DFT results

| compound | system | functional | remark | result |
|---|---|---|---|---|
| Ir(C2H4)2(2,4-pentanedionate) adsorbed on Ir(211) with a precoverage of 4.4 Al per nm² | 1.82 nm² cell, acac: acetylacetonate | RPBE//rev-vdW-DF2 | the same calculation in rev-vdW-DF2 missed its lab check on clean surfaces; an adsorbed state may be short-lived | adsorption energy ΔE_ads (exothermic negative) -0.95 eV |
| aminated m-HfO2(001) (3.8 bridging NH2, 3.8 bridging OH per nm²) with adsorbed N2H4 | coverage 0.95 per nm², intact | rev-vdW-DF2//r2SCAN+rVV10 | not checked against measurements; the surface is metastable, as it has a lower form | adsorbate binding energy Eb (more negative = stronger binding) -1.02 eV |
| HfCp(NMe2)3 adsorbed on GaN(0001), with OH on three in four of the top Ga atoms and H2O on the rest | coverage 0.95 per nm², intact | ωB97M-V//r2SCAN+rVV10 | not checked against measurements; the slab has an unscreened polarization field; the surface is metastable, as it has a lower form | adsorbate binding energy Eb (more negative = stronger binding) -0.86 eV |
| NH3 adsorbate on Rh(211) precovered with acetylacetonate (acac) at an areal density of 1.7 nm⁻² | 1.78 nm² cell, acac: acetylacetonate | RPBE//rev-vdW-DF2 | the same calculation in rev-vdW-DF2 missed its lab check on clean surfaces | adsorption energy ΔE_ads (exothermic negative) -0.80 eV |